With r²SCAN, we obtain for Ca2PtSi2 (P4/mbm, #127) a total DOS at the Fermi energy calculated with SOC of 0.37 per eV per atom and a cohesion energy calculated with SO coupling of 4.52 eV atom⁻¹. Calculations on Fe2Co3Ir2 (C2/m, #12) with r²SCAN yield a total DOS at the Fermi energy calculated with SOC of 0.81 per eV per atom and a cohesion energy calculated with SO coupling of 5.13 eV atom⁻¹. With r²SCAN, we obtain for TiTaB (Cmcm) a total DOS at the Fermi energy calculated with SOC of 0.49 per eV per atom and a cohesion energy calculated with SO coupling of 6.66 eV atom⁻¹. With r²SCAN, we obtain for Pd3Bi2Sb2 (C2/m) a total DOS at the Fermi energy calculated with SOC of 0.44 per eV per atom. With r²SCAN, we obtain for Gd4PtCd (F-43m, #216) a total DOS at the Fermi energy calculated with SOC of 0.76 per eV per atom. Calculations on Sc5Sn4 (P63/mcm) with r²SCAN yield a total DOS at the Fermi energy calculated with SOC of 0.66 per eV per atom. Calculations on Ta2NbW (P4/mmm) with r²SCAN yield a total DOS at the Fermi energy calculated with SOC of 1.06 per eV per atom and a cohesion energy calculated with SO coupling of 7.28 eV atom⁻¹. With r²SCAN, we obtain for Y2AuIn8 (P4/mmm) a total DOS at the Fermi energy calculated with SOC of 0.37 per eV per atom.